According to RPBE, intermetallic CaZn5 [P6/mmm] (remark: not checked against measurements) has a Sharvin conductance per unit area through the (0001) plane of 0.586 ×10¹⁵ S/m², a Sharvin conductance per unit area through the (10-10) plane of 0.555 ×10¹⁵ S/m², a Sharvin conductance per unit area through the (11-20) plane of 0.582 ×10¹⁵ S/m², a Sharvin conductance per unit area through the (10-11) plane of 0.653 ×10¹⁵ S/m² and an orientation-averaged ballistic conductance per unit area of 0.619 ×10¹⁵ S/m².
At the CCSD(T)//ωB97X-D3(BJ) level, the gas-phase dissociative ionization e⁻ + Rh(MeCp) → Rh + MeCp⁺ + 2 e⁻ (remark: not checked against measurements; a ground state's spin is unsure; an atom's spin-orbit lowering may be too small) shows a reaction threshold energy from thermochemistry at 0 K of 11.33 eV.
According to ωB97X-D3(BJ), the product complex of the gas-phase reaction HfCp2Cl2 + HOSiH2OSiH2OH → Hf(OSiH2OSiH2OH)CpCl2 + CpH (singlet; second reactant: a molecular model of a pair of neighbouring silanols; surface modeled: silica) has a S − S(separated reactants) at 298 K and 1 bar of -196.5 J/(mol K), an additional inter-reactant Hf–O bond distance of 2.35 Å, a MBO of the extra Hf–O bond between the two reactants of 0.32 and a net charge of the first reactant fragment from Hirshfeld population analysis of 0.12 e.
At the HSE06-D3(BJ)//r2SCAN+rVV10 level, the reaction Al* + 3 F* + Hhfac(g) → Al vacancy + AlF2(hfac)(g) + HF(g) at a top Al atom (originally bonded to 5 F) on α-AlF3(11-20) (1.39 nm^2 surface supercell) (remark: r2SCAN+rVV10 missed its lab check on which materials etch) shows a ΔE_overall per atom removed of 2.97 eV.
At the transition-state theory on rev-vdW-DF2//r2SCAN+rVV10 level, the reaction MoCl5 → MoCl4* + Cl* at a full inhibitor layer of butylphosphonic acid (bound by BuPO3H2 → PC4H10O3* + ½ H2; 5.4 per nm²) on clean Cu(111) (supercell area 1.48 nm², p_gas = 10 Pa) (remark: not checked against measurements; a higher saddle may lie on the way; a lower path may exist; from a constrained structure, not a true saddle; the adsorbed precursor is ionized, so this holds only at about one per cell; the inhibitors move aside, over an unknown barrier; the top may be a constrained point on the way into the layer; with estimated vibrations) shows an Arrhenius activation energy of the reaction from the adsorbed state at 400 °C of 3.37 eV, a log10 of the rate constant from the adsorbed state in s⁻¹ at 400 °C of -12.5 and a log10 of the forward rate per site in s⁻¹ at 400 °C, ignoring the reverse reaction of -20.7.
At the HSE06 level, H_i in rutile TiO2 (charge 0, spin 1/2, about C1 symmetry, nucleus: Ti with 6 O at 1.91 to 2.00 Å, 3.5 Å from the atom with the most spin) shows an atomic spin population (Voronoi partitioning) of 0.020 electrons, a site-projected net spin of s character (PAW sphere) of 0.001 electrons, a spin-up minus spin-down p occupation in the atom's PAW sphere of 0.001 electrons and an integrated d spin density inside the atomic PAW sphere of 0.021 electrons.
According to r²SCAN, an O atom (bonded to 4 In; to 3 In without the defect; 2.89 Å from the defect) at interstitial H (charge +1; as a hydroxyl; nearest metals In at 2.6 Å, In at 2.7 Å, In at 2.8 Å, In at 2.9 Å and In at 3.0 Å) in amorphous In-Ga oxide (In:Ga = 3:1) (remark: not checked against measurements; a learned potential made the glass; includes a lasting rearrangement of the glass; without the cell's charged background, about 0.2 eV higher per unit of positive charge; with the core hole its sign may differ) has a ΔEB(O 1s, initial state) with respect to the pristine-film O average of -0.03 eV and an O 1s binding energy shift without final-state effects, relative to the same atom in the absence of the defect of 0.09 eV.
At the transition-state theory on r2SCAN+rVV10 level, HfCl4 adsorbed on a full inhibitor layer of butanal (bound by butanal + H* → C4H9O*; 3.0 per nm²) on hydroxylated monoclinic ZrO2(-111) facet bearing 4.5 bridging OH groups per square nanometer (supercell area 1.33 nm², p_gas = 10 Pa) (remark: not checked against measurements; with estimated vibrations) shows a log10(equilibrium coverage) of the molecularly adsorbed species at 250 °C, as a fraction of sites and with reactions neglected of 0.0.
According to transition-state theory on r2SCAN+rVV10, the reaction O-H* + Ru(EtCp)2 → O-Ru(EtCp)* + EtCpH (Ru(EtCp)2 = bis(ethylcyclopentadienyl)ruthenium) at a full inhibitor layer of trimethoxy(propyl)silane (bound by Si(nPr)(OMe)3 + H* → SiC5H13O2* + CH4O; 2.0 per nm²), less one molecule per cell, on amorphous WO3, OH coverage 4.1 nm⁻² (native WOx model) (supercell area 1.46 nm², p_gas = 10 Pa) (remark: not checked against measurements; from a constrained structure, not a true saddle; one patch of a glass that a learned potential made; with estimated vibrations) has a log10 of the site-normalized net reaction rate in s⁻¹ at 150 °C, with competing channels neglected of -6.9, a log10 of the site-normalized net reaction rate in s⁻¹ at 250 °C, with competing channels neglected of -4.7 and a log10 of the site-normalized net reaction rate in s⁻¹ at 350 °C, with competing channels neglected of -3.3.
According to PBEsol, w-GaN with 6.25% Zr and 2.08% compensating vacancies on the cation sublattice (unstressed, disorder represented by a single Ga44Zr3N48 quasirandom cell) (remark: not checked against measurements) has a kt^2 of 2.2 %.
According to r2SCAN+rVV10 on r2SCAN geometries, an Sr atom dissolved interstitially in amorphous Al2O3 (defect charge 0, energetically preferred site of each cell, arithmetic mean over cells) (remark: not checked against measurements; a learned potential made the glass; charge or spin leaves the guest in some cells; the glass settled further in some cells) has a dissolution energy relative to bulk Sr of 0.07 eV and an E_sol vs. isolated Sr atom of -1.90 eV.
According to r2SCAN+rVV10//rev-vdW-DF2, Ir(MeCp)(cod) adsorbed on Ir(111) (cod: 1,5-cyclooctadiene) (remark: the same calculation in rev-vdW-DF2 missed its lab check on binding energies) has a harmonic Gibbs free energy of adsorption at 10 Pa and 200 °C of -0.31 eV, a harmonic Gibbs free energy of adsorption at 10 Pa and 300 °C of -0.02 eV and a harmonic Gibbs free energy of adsorption at 10 Pa and 400 °C of 0.27 eV.
According to r2SCAN on r2SCAN+rVV10 geometries, a Hf atom (in C9H17HfN2; bonded to 2 N and 5 C, and to O of the surface) of the adsorbed product of the step O-H* + HfCp(NMe2)3 → O-Hf(C5H5)(NMe2)2* + HNMe2 on α-cristobalite SiO2(101) surface with 4.9 single silanol groups per nm² (adsorbate coverage of 0.61 per nm²) (remark: the product may have lower forms) has a ground-state Bader charge of Hf of 2.34 e, an atoms-in-molecules (AIM) charge on Hf with the core vacancy present and its charge counted of 2.33 e and a ΔN_Bader of the adsorbate (core-hole state minus ground state, overestimates charge transfer) of 0.19.
At the PBEsol on HSE06 geometries level, a Pt_Si-B_Si pair in Si (charge 0, spin 1/2, about C3v symmetry, nucleus: Si with 1 B at 2.07 Å and 3 Si at 2.38 to 2.40 Å, 2.07 Å from the atom with the most spin, mean of 3 alike) (remark: rough, as it's sensitive to the k-mesh; the isotropic part lacks core polarization) shows an isotropic hyperfine constant a(²⁹Si) of 6.89 MHz and a b(²⁹Si) (A∥ = a + 2b) of 0.33 MHz.
According to PBEsol, wurtzite-structure AlN with 33.3% of its cation sites occupied by La ((0001) film, -1% biaxial strain, one Al32La16N48 SQS) (remark: the same calculation in HSE06 missed its lab check) has a calculated Eg (counting any defect levels) of 1.76 eV.
According to r2SCAN+SOC + Boltzmann transport with a constant mean free path, intermetallic Ca2Pt2Cd [Immm] (crystal structure from r²SCAN, cell edges a, b, c in order of increasing length) (remark: the same calculation in r2SCAN missed its lab check) has an apparent carrier density 1/(e·abs(⟨RH⟩)) at 295 K of 3.50 ×10²² cm⁻³ and a Hall mobility per nm of mean free path at 295 K of 1.11 cm² V⁻¹ s⁻¹.